First-principles data

With r²SCAN+rVV10, we obtain for GaTaOBr3Cl in P1, #1 (remark: doubtful: it includes the strain energy of another functional's geometry) an energy of mixing from TaGaOCl4 and TaGaOBr4 in the C2 structure of 0.712 meV/atom.